First-principles data

We ran HSE06+D3 on LiSbS (P4/nmm) and found that its mass per unit volume is 4.18 g/cm^3 and its ΔE vs. competing phases is 59 meV/atom.

When Dy2Y2Ir3 (R-3m) is calculated with r2SCAN, the mass per unit volume is 11.48 g/cm^3, the ΔE vs. competing phases is -4 meV/atom and the density of states at the Fermi level is 0.42 per eV per atom.

When Ag₂HgSe₂ (C2/m) is calculated with r2SCAN+rVV10, the mass per unit volume is 7.77 g/cm^3, the ΔE vs. competing phases is 28 meV/atom and the E_coh is 2.65 eV per atom.

We ran r2SCAN+U+rVV10 on delafossite CuRhO₂ (R3̄m) and found that its mass per unit volume is 7.09 g/cm^3 and its ΔE vs. competing phases is -42 meV/atom.

We ran r2SCAN on CeHg₂Bi (P4/mmm) and found that its mass per unit volume is 11.26 g/cm^3, its ΔE vs. competing phases is 50 meV/atom, its E_coh is 2.34 eV per atom and its density of states at the Fermi level is 0.50 per eV per atom.

We ran r2SCAN+rVV10 on BiGa₂S₄ (P4/nnc) and found that its mass per unit volume is 4.71 g/cm^3, its ΔE vs. competing phases is -27 meV/atom and its E_coh is 3.71 eV per atom.

We ran r2SCAN on Sc₅In₃ (P6₃/mcm) and found that its mass per unit volume is 4.95 g/cm^3, its ΔE vs. competing phases is 41 meV/atom, its E_coh is 3.87 eV per atom and its density of states at the Fermi level is 1.12 per eV per atom.

When Er₂SiBr₂ (P3̄m1) is calculated with HSE06+D3, the mass per unit volume is 6.49 g/cm^3 and the ΔE vs. competing phases is -5 meV/atom.

When Ca₂Ni₃O₈ (C2/m) is calculated with r2SCAN, the mass per unit volume is 4.44 g/cm^3, the ΔE vs. competing phases is -2 meV/atom and the E_coh is 4.82 eV per atom.

We ran r2SCAN on Zr₄GeSb₇ (Pm) and found that its mass per unit volume is 7.59 g/cm^3, its ΔE vs. competing phases is 2 meV/atom, its E_coh is 4.35 eV per atom and its density of states at the Fermi level is 0.26 per eV per atom.

When SnO2 (tetragonal, P42/mnm) is measured, the density is 6950 kg/m³, or 6.95 g/cm³ (293 K) and the cohesive energy is 4.77 eV per atom (atomization enthalpy at 298 K, thermochemical cycle). We ran r2SCAN+rVV10 on pyrite-type tin(IV) oxide (Pa3̄) and found that its mass per unit volume is 7.60 g/cm^3, its ΔE vs. competing phases is 83 meV/atom and its E_coh is 4.92 eV per atom.

We ran r2SCAN on SrSm2Al2O7 (I4/mmm) and found that its mass per unit volume is 6.71 g/cm^3 and its ΔE vs. competing phases is -19 meV/atom.

We ran r2SCAN+U on Zn₂NiSeO₆ (R3) and found that its mass per unit volume is 6.05 g/cm^3 and its ΔE vs. competing phases is 59 meV/atom.

When CdSiAsP (Cc) is calculated with r2SCAN, the mass per unit volume is 4.54 g/cm^3, the ΔE vs. competing phases is 3 meV/atom and the E_coh is 3.24 eV per atom.

When Li₂PdGe (F4̄3m) is calculated with r2SCAN+rVV10, the mass per unit volume is 5.93 g/cm^3, the ΔE vs. competing phases is -14 meV/atom, the E_coh is 3.47 eV per atom and the density of states at the Fermi level is 0.33 per eV per atom.

When Li2IrGa (F-43m) is calculated with r2SCAN, the mass per unit volume is 8.74 g/cm^3, the ΔE vs. competing phases is -8 meV/atom, the E_coh is 3.73 eV per atom and the density of states at the Fermi level is 0.27 per eV per atom.

As measured, Mg3(BO3)F3 (P63/m) has a density of 2.96 g/cm³ (nocerine). We ran r2SCAN on fluoborite (Mg₃(BO₃)F₃) and found that its mass per unit volume is 3.02 g/cm^3, its ΔE vs. competing phases is -21 meV/atom and its E_coh is 5.59 eV per atom.

Measurements on SiC (P63mc) find a density of 3.22 g/cm³ (4H, 298 K, from lattice parameters). Measurements on SiC (phase not stated) find a cohesive energy of 283 kcal/mol (heat of vaporization). When 4H-SiC (P63mc) is calculated with r2SCAN, the mass per unit volume is 3.23 g/cm^3, the ΔE vs. competing phases is -294 meV/atom and the E_coh is 6.44 eV per atom.

When ordered InSb₀.₅As₀.₅ (P4̄m2) is calculated with r2SCAN+rVV10, the mass per unit volume is 5.65 g/cm^3, the ΔE vs. competing phases is 23 meV/atom, the E_coh is 3.05 eV per atom and the density of states at the Fermi level is 0.00 per eV per atom.

When Aurivillius-phase barium bismuth tantalate (I4/mmm) is calculated with r2SCAN, the mass per unit volume is 9.18 g/cm^3, the ΔE vs. competing phases is 17 meV/atom and the E_coh is 5.99 eV per atom.

When NpBi₃ (Pm3̄m) is calculated with r2SCAN, the mass per unit volume is 11.90 g/cm^3, the ΔE vs. competing phases is 80 meV/atom, the E_coh is 3.10 eV per atom and the density of states at the Fermi level is 0.60 per eV per atom.

We ran r2SCAN+rVV10 on P₂Te₂O₉ (Cc) and found that its mass per unit volume is 4.57 g/cm^3, its ΔE vs. competing phases is -25 meV/atom and its E_coh is 4.71 eV per atom.

We ran PBEsol on ScHfSn (P4/nmm) and found that its mass per unit volume is 8.37 g/cm^3, its ΔE vs. competing phases is 17 meV/atom and its density of states at the Fermi level is 0.69 per eV per atom.

We ran r2SCAN on Ag₂ZnSiTeS₃ (Cm) and found that its mass per unit volume is 4.87 g/cm^3, its ΔE vs. competing phases is 104 meV/atom and its E_coh is 3.34 eV per atom.